Computed values

compound, case, theory, remark, quadrupole coupling eQVzz/h of ¹⁷O [MHz]
m-HfO2, "fluorine interstitial adjacent to niobium replacing hafnium (F_i–Nb_Hf), charge -1, spin 1/2, about C1 symmetry, nucleus: O with 2 Hf at 2.04 to 2.05 Å and 1 Nb at 2.09 Å, 2.09 Å from the atom with the most spin", r2SCAN on HSE06 geometries, "the sign means little, as η is near 1", 1.28